Calculated properties

Task: estimate the Stillinger-Weber (force field) result for Cd3HgZn2Se6 (space group No. 8).
Answer: volume per atom 26.0 Å³/atom